DFT results

With r²SCAN+rVV10, we obtain for SiF4 adsorbed on hydroxylated monoclinic HfO2(-111), with 2.3 terminal OH, 2.3 bridging OH and 2.3 H2O per nm² (coverage 0.76 per nm², intact) (remark: a bond of the surface opens) a shortest bond from adsorbate F to surface Hf of 2.18 angstrom, a shortest bond from adsorbate Si to surface O of 1.80 angstrom, a shortest H-bond distance r(H···F), surface O-H donor of 1.75 angstrom and a largest Si-F bond length change, adsorbed minus free molecule of 0.232 angstrom.